Simulation summary

RhLa (space group Cmcm), r2SCAN-relaxed structure, a < c < b; r2SCAN+SOC + Boltzmann transport with a constant mean free path (remark: the same calculation in r2SCAN missed its lab check); apparent carrier conc. n_Hall at 295 K (from magnitude of avg. RH): 1.11 ×10²² cm⁻³; μH/λ at 295 K (mean free path λ in nm): 1.88 cm² V⁻¹ s⁻¹
amorphous InGaZnO4 of low density (5.53 g/cm³), O atom (neighbours Zn at 1.85 Å (which has 3 O), Ga at 1.91 Å (4 O), In at 2.21 Å (6 O), In at 2.41 Å (6 O); 2.69 Å from the defect) at interstitial H (charge 0; as H on metal; nearest metals Zn at 1.8 Å, Zn at 1.8 Å, Zn at 2.8 Å, Ga at 3.1 Å and Ga at 3.1 Å); HSE06 on r2SCAN geometries (remark: a learned potential made the glass; the structure isn't a minimum in HSE06; this form is never the stable one in HSE06); s contribution to the local spin moment in the PAW sphere: 0.002 electrons; spin-up minus spin-down p occupancy of the atom's PAW sphere: 0.052 electrons
diffusion of the interstitial H along the Σ5 (310)[001] symmetric tilt grain boundary in diamond-cubic Si, charge state 0; DFT-HSE06 (remark: not checked against measurements); change in defect formation energy on segregation from bulk Si (negative values favour segregation): -0.51 eV
gaseous dichlorodioxotungsten (WO2Cl2), Cl atom (bonded to W; one of 2 alike), molecule in isolation; r2SCAN ΔSCF on r2SCAN+rVV10 geometries (remark: its lab check passed, but lacked some of these elements); chlorine 2p3/2 ionisation energy referred to the vacuum level and calibrated against one measured line: 206.87 eV; Cl 2p3/2 BE shift (reference: Cl attached to H in HCl vapor): -0.52 eV; initial-state component of the Cl 2p3/2 binding energy shift with respect to Cl bound to H in gaseous HCl: 0.87 eV; final-state relaxation contribution to the Cl 2p3/2 chemical shift from chlorine bonded to hydrogen in the free HCl molecule: -1.39 eV
gaseous SnO(OH)2, name: dihydroxooxotin; binary-encounter-Bethe (BEB) theory on Hartree-Fock orbitals with an ωB97M-V threshold (remark: not checked against measurements); peak total electron-impact ionisation cross-section: 8.21 Å²; incident electron energy at maximum ionization cross section: 88 eV
Zr-substituted wurtzite AlN (cation-site fraction 6.25%) with compensating cation vacancies (cation-site fraction 2.08%), (0001) growth plane, +2% biaxial strain, disorder represented by a single quasi-random Al44Zr3N48 supercell; DFT-r2SCAN (remark: not checked against measurements); static dielectric tensor component ε11 = ε22 at constant strain (3 ∥ c): 8.72; ε∥(0) for E ∥ c at fixed strain: 12.11
monoclinic hafnium(IV) oxide, C on the O site (C_O), charge -1, spin 1/2, on the O site with 4 Hf at a mean 2.20 Å, about C1 symmetry, nucleus: O with 4 Hf at 2.15 to 2.22 Å, 2.69 Å from the atom with the most spin; DFT-HSE06 (remark: this charge is never the stable one); site-projected net spin of p character (PAW sphere): 0.021 electrons
fcc Cu(001) / Al-terminated θ-CuAl2(001) junction, stack given from the bottom upwards, 29:5 matched surface cells, coherency strain up to 0.7%, azimuthal misorientation 3° between successive crystals' close-packed rows; PBEsol + Landauer transport (remark: the same calculation in r2SCAN missed its lab check on sharp joins of pure metals; an idealized interface); Sharvin-corrected specific resistance: 0.936 fΩ m²; average reflection probability R: 51.1 %; specific Landauer conductance (per unit area): 0.5463 ×10¹⁵ S/m²
gas-phase reaction InMe3(NCMe) → InMe3 + MeCN, NCMe: acetonitrile; ωB97M-V//PBE0-D3(BJ) (remark: this method missed its lab check); bond dissociation enthalpy (BDE) at 298 K: 41.9 kJ/mol; reaction Gibbs free energy at 298 K and 1 bar: 4 kJ/mol; reaction Gibbs free energy at 500 K and 1 bar: -25 kJ/mol; reaction Gibbs free energy at 700 K and 1 bar: -54 kJ/mol
gas-phase reaction Zr(SiH3)Cl3 → ZrCl3 + SiH3; a collision-limit estimate on PBE0-D3(BJ) (remark: not checked against measurements); common logarithm of an upper bound on the high-pressure-limit rate constant in s⁻¹ at 200 °C: -7.0; common logarithm of an upper bound on the high-pressure-limit rate constant in s⁻¹ at 300 °C: -2.6; common logarithm of an upper bound on the high-pressure-limit rate constant in s⁻¹ at 400 °C: 0.4
bare, unpassivated NiSi(010) (space group No. 62, Pnma setting, b shortest), surface Si atom (bonded to 4 Ni and Si, and to O of the adsorbate; 0.1 Å above the adsorbate-free surface's top heavy atom) beside reacted N2O (split into N2 (on Ni) and O (on Si)), adsorbate coverage of 0.89 per nm²; RPBE ΔSCF on r2SCAN+rVV10 geometries (remark: its lab check passed, but had no case like this; the thin slab distorts; the surface is metastable, as it has a lower form; other products may be lower); silicon 2p3/2 electron binding energy below the Fermi level after calibration against a single experimental peak: 99.94 eV; XPS chemical shift of Si 2p3/2 from the substrate component: 0.27 eV
reactant complex (RC) for SiCl3(CH2CH2CH3) + HOSiH2OSiH2OH → SiCl2(CH2CH2CH3)(OSiH2OSiH2OH) + HCl in the gas phase, singlet; second reactant: a molecular model of a pair of neighbouring silanols; surface modeled: silica; PW6B95-D3(BJ)//ωB97X-D3(BJ) (remark: not checked against measurements); H(298 K) − ΣH(free reactants, 298 K): -29.3 kJ/mol
S-substituted RuAl(100) (Al-terminated, one Al → S, site depth 5.8 Å); RPBE on rescaled rev-vdW-DF2 geometries (remark: the same calculation in rev-vdW-DF2 missed its lab check on pure metals); substitution energy of S for Al (S referenced to gas-phase H2S minus H2, Al to solid Al): 2.00 eV
Mo(C2H5)I3 on the (110) surface of molybdenum; rev-vdW-DF2 (remark: some starts fell apart, so it may be short-lived); minimum Mo(ads)-Mo(surf) bond distance: 2.58 Å; d_min(I–Mo), adsorbate I to surface Mo: 2.81 Å; maximum Mo-C bond length within the adsorbate: 2.55 Å; C–C bond length in the adsorbate: 1.52 Å; Mo-H bond length of the adsorbed species: 2.10 Å; C-H bond length of the adsorbed species: 1.15 Å
isolated Na⁰–Bi⁰ atom pair, lowest-energy electronic state found; scalar-relativistic r2SCAN; energy gap between the two lowest electronic configurations found at 1.4 Å: 0.17 eV; energy gap between the two lowest electronic configurations found at 1.5 Å: 0.06 eV; energy gap between the two lowest electronic configurations found at 1.6 Å: 0.09 eV; energy gap between the two lowest electronic configurations found at 1.8 Å: 0.50 eV; energy gap between the two lowest electronic configurations found at 2 Å: 0.12 eV; energy gap between the two lowest electronic configurations found at 2.2 Å: 0.20 eV
bare TaC(100), recoil ejection of C from the surface, kick along the outward normal to the C atom, which has 5 C-Ta bonds to the surface and is outermost, 0.79 nm² cell at 0 K, one trajectory after a recoil of 9.255 eV; r2SCAN molecular dynamics; ΔE_pot(t = 4.48 fs): 0.79 eV; ΔE_pot(t = 9.33 fs): 2.65 eV; ΔE_pot(t = 13.99 fs): 4.47 eV; ΔE_pot(t = 20.88 fs): 6.27 eV; ΔE_pot(t = 29.58 fs): 7.22 eV; ΔE_pot(t = 38.38 fs): 7.71 eV
F solute atom at the Σ3 (111) symmetric tilt grain boundary about [1-10] in fcc Ir, solute coverage of one atom per 0.77 nm²; RPBE (remark: only its sign in r2SCAN was checked against measurements); solute-induced change in the work of separation per solute atom in the Rice-Wang model, lowest-energy site on either fracture surface (negative = embrittling): -4.06 eV
Cu vacancy on Al-terminated D513 Cu2Al3(0001), ideal bulk-truncated surface; RPBE (remark: the same calculation in r2SCAN missed its lab check on pure metals' adatoms; its lowest form is Al vacancy plus Al on Cu's site; a lower path may exist; another, rearranged cut of this plane is lower; this ideal face wouldn't be stable in equilibrium); migration barrier: 1.31 eV; total activation energy of diffusion (E_form + E_mig), stoichiometric crystal at 300 °C: 2.16 eV; migration barrier counted from the lowest metastable state on its path: 1.09 eV
wurtzite gallium mononitride, Ga antisite on the N site (Ga_N), M_tot = 2 μ_B at q = 0, M_tot = 1 μ_B at q = -1; DD-r2SCAN (remark: such barriers missed their lab check, and real ones can be far lower); Marcus-theory energy barrier to electron capture, initial charge 0: 0.03 eV; Marcus barrier for hole capture in charge state -1: 2.50 eV
gaseous iodine pentafluoride (IF5), F atom (bonded to I; F-I 1.83 Å), isolated molecule; PBEsol ΔSCF on r2SCAN+rVV10 geometries; fluorine 1s ionisation energy referred to the vacuum level and calibrated against one measured line: 693.79 eV; F 1s BE shift (reference: F attached to H in HF vapor): -0.52 eV
a-Y2O3 on a-SiO2, Y atom (bonded to 7 O at 2.29 to 2.55 Å; 3.2 Å into the amorphous Y2O3 from the interface) in a stack; HSE06 ΔSCF (remark: atoms' shifts narrowly missed their lab check; one small model of the interface); ΔBE(Y 3d) vs. the amorphous Y2O3 interior mean: 0.73 eV
wurtzite AlN with Be on 4.17% of the cation sites and Si on 4.17% of the cation sites, stress-free, one quasi-random Al44Be2Si2N48 cell; DFT-HSE06; static dielectric tensor component ε11 = ε22 at constant strain (3 ∥ c): 7.91; ε∥(0) for E ∥ c at fixed strain: 9.35
reaction Ru(dmbd)(CO)2* → Ru(CO)2* + dmbd* on Ru(10-15), dmbd: 2,3-dimethylbutadiene; harmonic transition-state theory on r2SCAN+rVV10//rev-vdW-DF2 (remark: the same calculation in rev-vdW-DF2 missed its lab check on barriers); log10 of the site-normalized backward rate constant in s⁻¹ at unit coverages, 300 °C: 6.7
TiO2 in the rutile structure with Ti partially replaced by Al and Ta (1 and 1, respectively, in 8 formula units), lowest-energy config. found, (110) film strained to match MoO2, s.g. Cm, ideal rutile axes a ≤ b; r2SCAN+rVV10 (remark: not checked against measurements; for one orientation of the dopants; the cell is polar, so this may be a frozen ferroelectric's response; undoped rutile TiO2 comes out much too soft; includes local shifts around the defects); point-charge polarization with formal ionic charges: 3.0 μC/cm2
polar orthorhombic (Pca21) ZrO2 with V on 12.5% of the cation sites and compensating vacancies on 3.12% of the cation sites, stress-free, one quasi-random Zr27V4O64 cell; DFT-HSE06 (remark: not checked against measurements; the polar phase is strongly distorted); ⟨ε∞⟩: 4.75
pristine Cu(111), reaction HfCl4 → HfCl3* + Cl* at a full inhibitor layer of hexafluoroacetylacetone (enol) (bound by Hhfac → C5HO2F6* + ½ H2; 2.7 per nm²), less one molecule per cell,, supercell area of 1.48 nm²; r2SCAN+rVV10 (remark: the inhibitors move aside, over an unknown barrier); Bader net atomic charge of the reacting Cu at the saddle point: 0.04 e; Bader net atomic charge of the reacting Hf at the saddle point: 2.20 e; Bader net atomic charge of the reacting Cl at the saddle point: -0.56 e
gas-phase reaction CH3CH(CH3)NC(CH3)NC(CH3)CH3 → CH3CH(CH3)NCCH2 + CH3C(CH3)NH; CCSD(T)//PBE0-D3(BJ) (remark: not checked against measurements); ΔH_rxn at 298 K: 131.5 kJ/mol
Sc-doped wurtzite AlN with Sc on 25% of cation sites, confined to alternate (0001) planes, Al36Sc12N48 cell at its equilibrium lattice parameters; DFT (LDA) (remark: the same calculation in r2SCAN+rVV10 missed its lab check); ε∞,⊥: 5.20; optical dielectric constant along the c-axis: 5.33
elementary step Al(CH3CH(CH2)CH3)F* → AlF* + CH3CH(CH2)CH3* over γ-TiAl(110) with Al termination; rev-vdW-DF2 (remark: this method puts whole depositions too far uphill); ΔEr (each adsorbed species calculated separately): 0.58 eV
fluorinated α-Al2O3 (0001) surface with an F coverage of 15.3 nm⁻², ligand transfer F* + AlCl(CH3)2 → CH3* + AlFCl(CH3), which hands CH3 to a top Al atom (originally bonded to 3 O and 3 F), cell area 1.37 nm²; ωB97M-V//r2SCAN+rVV10 (remark: not checked against measurements); adsorption energy of the reactant in the initial state, negative when bound: -0.42 eV; net reaction energy including product desorption, relative to the separated reactants, for the lowest-energy surface form found: 0.96 eV
the aqueous cleavage of the Si-N bond of Si(OH)3-N(SiH3)2 (a cluster model of silicon nitride) by HF with H3O⁺, 3 further explicit waters, etchant at 1 mol/L, its parts already together, associative path; ωB97M-V/SMD//B3LYP-D4 (remark: this method missed its lab check); ΔEel(separated reactants → reactant complex): -46.5 kJ/mol; electronic energy of the first transition structure (Si–F formation accompanied by 2 H transfers) measured from the reactants at infinite separation: -14.0 kJ/mol; electronic energy of the intermediate adduct with respect to the isolated reactants: -84.6 kJ/mol; ΔE(TS2, Si–N cleavage) relative to separated reactants: -67.0 kJ/mol; electronic energy of the product complex relative to the isolated reactants: -98.0 kJ/mol
2H-phase WS2 (P63/mmc) with 12.5% substitution of Nb for W (dopant density 2.3×10²¹ cm⁻³), non-SOC calculation, bulk layered phase, ordered array of charge-neutral dopants, undoped lattice constants from r2SCAN+rVV10; HSE06 on r2SCAN+rVV10 geometries (remark: not checked against measurements); free-hole density normalized to the dopant density (p/N_dop): 1; theoretical Eg (undoped host): 1.576 eV